Computed values

When a neutral P-on-In antisite (next to 2 As, 2 P and 2 Sb) in In4PAs2Sb [Cmmm] (32-atom cell) is calculated with DFT-PBEsol, the density of electronic states g(E) within roughly 0.4 eV on either side of the Fermi level is 0.451 states/eV per atom. When a neutral C interstitial in TaNb2N3 [P-6m2] (24-atom cell) is calculated with DFT-PBE, the density of electronic states g(E) within roughly 0.4 eV on either side of the Fermi level is 0.204 states/eV per atom. When nitrogen substituting for carbon (NC) in Si9C [R3m, no. 160] (1 in every 4 substituted) is calculated with DFT-PBEsol (remark: doubtful), the density of electronic states g(E) within roughly 0.4 eV on either side of the Fermi level is 0.108 states/eV per atom. We ran MS2 on PtPdGe [P-62m, no. 189] and found that its density of electronic states g(E) within roughly 0.4 eV on either side of the Fermi level is 0.203 states/eV per atom. We ran DFT-PBEsol on C15 SrRh2 and found that its density of electronic states g(E) within roughly 0.4 eV on either side of the Fermi level is 1.242 states/eV per atom. When bismuth substituting for lead (BiPb) in PbGe [F-43m, no. 216] (with 25% bismuth) is calculated with DFT-PBE, the density of electronic states g(E) within roughly 0.4 eV on either side of the Fermi level is 0.285 states/eV per atom. When a neutral Si vacancy (site 7 of 8) in HfZr2TiSi8 [Cm] (36-atom cell) is calculated with DFT (r2SCAN), the density of electronic states g(E) within roughly 0.4 eV on either side of the Fermi level is 0.234 states/eV per atom. When a neutral Al vacancy (site 1 of 4) in Al4HfZrC5 [R3m] (33-atom cell) is calculated with DFT-PBEsol, the density of electronic states g(E) within roughly 0.4 eV on either side of the Fermi level is 0.273 states/eV per atom.